First-principles data

Formula	Symmetry	System	Theory	Result
InLaCuGa2	I-4m2	-	SOGGA11	electronic DOS in a window of about ±0.2 eV centered on the Fermi energy 0.285 states/eV per atom
tetragonal AuCu2S4Si	I-42m	-	r2SCAN meta-GGA	electronic DOS in a window of about ±0.2 eV centered on the Fermi energy 0.663 states/eV per atom
orthorhombic Cu2NiSc3	Cmmm	at 6 GPa	v2-sregTM	electronic DOS in a window of about ±0.2 eV centered on the Fermi energy 0.658 states/eV per atom
cubic NiTa3	Pm-3n	on the lattice of V3Ni	DFT-LDA	electronic DOS in a window of about ±0.2 eV centered on the Fermi energy 0.739 states/eV per atom; maximum local spin moment 0.000 μ_B
trigonal Pt2S2Se4Zr	P3m1	-	HSE06+D3(BJ)	electronic DOS in a window of about ±0.2 eV centered on the Fermi energy 0.102 states/eV per atom
DyCoSi3	I4mm	on the lattice of DyIrSi3	LDA+U	electronic DOS in a window of about ±0.2 eV centered on the Fermi energy 0.368 states/eV per atom; degree of spin polarisation around EF -12.20 %; maximum local spin moment 4.911 μ_B
A15 Cr3Si	-	-1% biaxial strain in the (111) plane	DFT-LDA	electronic DOS in a window of about ±0.2 eV centered on the Fermi energy 0.667 states/eV per atom
monoclinic GeNbSi5Ti2	C2	-	r2SCAN meta-GGA	electronic DOS in a window of about ±0.2 eV centered on the Fermi energy 0.289 states/eV per atom
cubic Ba3MgO	Pm-3m	-2% biaxial strain in the (001) plane	HSE06 hybrid DFT	electronic DOS in a window of about ±0.2 eV centered on the Fermi energy 0.695 states/eV per atom; energy relative to the unstrained structure 0.934 meV atom⁻¹; mean biaxial stress (tension positive) -0.197 GPa
tetragonal BaCaGe2Rh2	P4mm	-	DFT (PBEsol)	electronic DOS in a window of about ±0.2 eV centered on the Fermi energy 0.598 states/eV per atom; Hill shear modulus 28.20 GPa; VRH Young's modulus 67.90 GPa; elastic constant C11 123.8 GPa; elastic constant C12 45.44 GPa; elastic constant C13 26.19 GPa
tetragonal Mo4RuV	P4/mmm	on the lattice of Nb4VRu	DFT-LDA	electronic DOS in a window of about ±0.2 eV centered on the Fermi energy 1.053 states/eV per atom
TaTiSi	Cmcm	-	BLYP	electronic DOS in a window of about ±0.2 eV centered on the Fermi energy 0.850 states/eV per atom
tetragonal Bi2Pd	-	-	r2SCAN-L	electronic DOS in a window of about ±0.2 eV centered on the Fermi energy 0.449 states/eV per atom; average Fermi velocity 8.000 10⁵ m/s
orthorhombic IrMoRhV	Pmmm	-	WC	electronic DOS in a window of about ±0.2 eV centered on the Fermi energy 0.864 states/eV per atom; average Fermi velocity 5.024 10⁵ m/s
TaRhPt2	P4/mmm	-	r2SCAN+rVV10+SOC	electronic DOS in a window of about ±0.2 eV centered on the Fermi energy 0.246 states/eV per atom; average Fermi velocity 3.568 10⁵ m/s
NbRu7	Fmm2	-	r2SCAN meta-GGA	electronic DOS in a window of about ±0.2 eV centered on the Fermi energy 0.838 states/eV per atom